[r²SCAN with semicore states] amorphous InGaZnO_x (In/Ga/Zn molar ratio 1/4/1), O atom (bonded to 2 Ga and 2 Zn at 1.89 to 2.10 Å), defect-free, quenched sample 7 (remark: such values missed their lab check; a learned potential made the glass): C_Q (e²qQ/h) of ¹⁷O = 3.11 MHz
[r²SCAN on HSE06 geometries] β-gallia [C2/m], Fe(Ga)–Si(Ga) complex, charge +1, spin 5/2, on the Ga site with 4 O at a mean 1.84 Å and the Ga site with 6 O at a mean 2.00 Å, about Cs symmetry, nucleus: Ga with 4 O at 1.83 to 1.86 Å, 3.28 Å from the atom with the most spin, mean of 2 alike (remark: the isotropic part lacks core polarization; in a test radical the isotropic part was over 25% off the all-electron value): ⁶⁹Ga isotropic hyperfine coupling = 5.74 MHz, anisotropic part (A∥ − a_iso)/2 of the ⁶⁹Ga hyperfine interaction = 0.79 MHz